Computed values

With PBEsol, we obtain for layered hexagonal AlN doped with 16.7 cat% Y, held flat (clamped to the wurtzite phase's (0001) plane at -2% biaxial strain, one quasi-random Al40Y8N48 cell) (remark: not checked against measurements) a cell parameter a of 3.166 angstrom and a c-axis lattice parameter of 4.812 angstrom.

Calculations on Si-N bond scission by aqueous HF in Si(NH2)F2-NH2 (a model cluster for Si3N4) (3 further explicit waters, etchant at 1 mol/L, associative path) with ωB97M-V/SMD//B3LYP-D4 (remark: this method missed its lab check; ωB97M-V's Si-N barriers are far below those from measured etch rates) yield a gas-phase electronic term ΔE‡_gas of the Gibbs energy of activation at 25 °C of 43.9 kJ mol⁻¹, an implicit solvation term in ΔG‡ (25 °C) of 19.5 kJ mol⁻¹, a ΔZPE‡ at 25 °C of -9.1 kJ mol⁻¹, a thermal correction to ΔH‡ at 25 °C (ZPE not included) of 1.9 kJ mol⁻¹ and a −TΔS contribution to ΔG‡ at 25 °C of -3.7 kJ mol⁻¹.

With r²SCAN+rVV10, we obtain for the reaction BH3(g) → BH2* + H* (dissociative adsorption) at two bonded surface atoms (bare Si and bare Si) on otherwise H-covered Si(110) (1.25 nm² cell) (remark: the saddle covers only a later part of the step) a d(B–Si) at the TS (bond formed) of 2.01 angstrom, a d(H–Si) at the TS (bond formed) of 1.55 angstrom, a d(B–H) at the TS (bond cleaved) of 1.74 angstrom and a lower bound on the size of the imaginary frequency along the reaction coordinate at the TS of 344 cm⁻¹.

Calculations on AlN [P6_3mc] (wurtzite structure, under a constant hydrostatic tension of 2 GPa, in tension along [0001], other stresses relaxed, stress and strain counted from the hydrostatic state) with r²SCAN yield a tensile Cauchy stress σ at a strain of 1% of 3.50 GPa, a tensile Cauchy stress σ at a strain of 2.5% of 8.87 GPa, a tensile Cauchy stress σ at a strain of 5% of 17.8 GPa, a tensile Cauchy stress σ at a strain of 7.5% of 26.1 GPa, a tensile Cauchy stress σ at a strain of 10% of 33.2 GPa and a tensile Cauchy stress σ at a strain of 12.5% of 38.2 GPa.

With ωB97M-V//PBE0-D3(BJ), we obtain for the gas-phase reaction Ge(OEt)2 → Ge(OH)(OEt) + C2H4 (remark: not checked against measurements) a ΔH_298K for the reaction of 54.4 kJ mol⁻¹, a ΔG (298 K, 1 bar) of 7 kJ mol⁻¹, a ΔG (500 K, 1 bar) of -27 kJ mol⁻¹ and a ΔG (700 K, 1 bar) of -62 kJ mol⁻¹.

With HSE06 on r²SCAN geometries, we obtain for a Ga atom (neighbours O at 1.87, 1.89, 1.89 and 2.01 Å; nearest metal Ga at 2.86 Å; 1.73 Å from the defect) at an O vacancy (charge +1; the missing O was bonded to 3 Ga; nearest metals Ga at 1.7 Å, Ga at 1.9 Å, Ga at 2.4 Å, Ga at 3.3 Å and Ga at 3.6 Å) in glassy Ga2O3 (remark: a learned potential made the glass; this form is never the stable one in HSE06) a s-orbital spin population in the atom's PAW sphere of 0.051 electrons, a p-electron spin moment of the atom within its PAW sphere of 0.055 electrons and a d-orbital spin population in the atom's PAW sphere of 0.015 electrons.

With r²SCAN, we obtain for an In atom (bonded to 6 O; 3.90 Å from the defect) at interstitial H (charge -1; as H on metal; nearest metals Zn at 1.7 Å, Zn at 1.8 Å, Zn at 1.9 Å, In at 3.3 Å and In at 3.3 Å) in amorphous In-Ga-Zn-O (In:Ga:Zn = 5:1:3) (remark: such values missed their lab check, which had only other elements; a learned potential made the glass; usually not the lowest form at this charge) a ¹¹⁵In quadrupolar coupling constant C_Q of 167 MHz and a η (EFG) of 0.32.

With harmonic transition-state theory on rev-vdW-DF2, we obtain for the carbon-depositing step CHCH(C)O* → CHCHO* + C* on the (211) face of iridium (remark: this method missed its lab check on barriers) a log₁₀ of the forward rate constant k_f (s⁻¹) at 200 °C of 7.5, a log₁₀ of the forward rate constant k_f (s⁻¹) at 300 °C of 8.5, a log₁₀ of the forward rate constant k_f (s⁻¹) at 400 °C of 9.2 and a log10(k_rev/s⁻¹) at 300 °C, per site at unit coverages of 1.8.